Computed values

- Ba2Mn2Al5In [I4/mmm]: PET-OMat-S (machine-learned potential) K_0 59 GPa